First-principles data

Calculations on the surface step RhCl(CO)2* + AlI3* → AlClI3* + Rh(CO)2* on the Al/Rh-terminated (110) face of RhAl with RPBE//rev-vdW-DF2 (remark: close to its periodic image, so may depend on the cell's size; no saddle, as the path falls straight to the products) yield an E_max(proposed path) − ΣE(separately adsorbed reactants) of 1.85 eV. With r2SCAN+rVV10//rev-vdW-DF2, we obtain for the reaction HCl* + O* → OH* + Cl* on Mo/N-terminated β-Mo2N(001) (remark: the same calculation in rev-vdW-DF2 missed its lab check; no saddle, as the path falls straight to the products; the top lies below the separated reactants or products) an E_max(proposed path) − ΣE(separately adsorbed reactants) of -0.56 eV. With r2SCAN+rVV10//rev-vdW-DF2, we obtain for the reaction MoO2I2* + Si* → MoO2I* + SiI* on Mo(321) (remark: the same calculation in rev-vdW-DF2 missed its lab check; no saddle, and the path may rise further; the top lies below the separated reactants or products) an E_max(proposed path) − ΣE(separately adsorbed reactants) of 1.47 eV. With r2SCAN+rVV10//rev-vdW-DF2, we obtain for the reaction RuCl2(CO)3* + AlCl2* → RuCl(CO)3* + AlCl3* on Al-terminated RuAl(100) (remark: the same calculation in rev-vdW-DF2 missed its lab check; no saddle, as the path falls straight to the products) an E_max(proposed path) − ΣE(separately adsorbed reactants) of 0.13 eV.